Computed values

rock-salt magnesium monoxide, Zr substitutional on Mg (ZrMg), charge state +1, 1 unpaired electron / r2SCAN meta-GGA / on-site force constant of Zr (softest direction): 23.5 eV/Å² / on-site force constant of Zr (intermediate direction): 25.8 eV/Å² / on-site force constant of Zr (stiffest direction): 25.8 eV/Å²